Calculated properties

formula	space group	functional	CIE L*	CIELAB a*	CIELAB b* (+ yellow, − blue)	chroma C*
CaY3S4	#47	r2SCAN	84	-4	54	54
ZrMnNiAl5	#107	r2SCAN	77	2	2	3
Mg2Pd5SnSi2	#127	r2SCAN	81	1	10	10
SrAgAl2	#63	r2SCAN	76	-3	-2	3
BaMgAgBi2	#119	r2SCAN+rVV10	71	-1	-6	6
TaVW2	Fm-3m	r2SCAN	79	0.00	0.00	0.00
LaCoNi2	R3m	r2SCAN	80	1	2	3
Rh3CuB2	C2/m	r2SCAN	79	0.00	6	6
Sc3IrGa3Ge2	#189	r2SCAN	76	1	-2	2
Au2InGaSe4	I-4	r2SCAN+rVV10	62	6	5	7
ScRh3Sn2	#164	r2SCAN	72	-2	1	2
Y2PtGa2	#12	r2SCAN	74	5	6	8
La2In5Ga	Amm2	r2SCAN	85	-1	9	9
Au2ZnGa2	#164	r2SCAN	85	-2	-3	3
Sc2C	#63	r2SCAN	70	0.00	8	8
Ca4Cu2Au5	P2/m	r2SCAN	78	-1	3	3
Fe2IrSi	#216	r2SCAN	83	-4	14	15
SrMgGe	#129	r2SCAN	77	-4	-4	5
Co2ZnGa	#139	r2SCAN	77	-1	5	5
CaCu3Al5	#63	r2SCAN	82	1	-3	3
La8CoIr2	C2/m	r2SCAN	81	0.00	8	8
TiMo5Si2	P-4m2	r2SCAN	82	-2	2	3
Ti3NbPd2	#123	r2SCAN	78	5	6	7
TiTeSe	#156	r2SCAN+rVV10	66	-2	3	4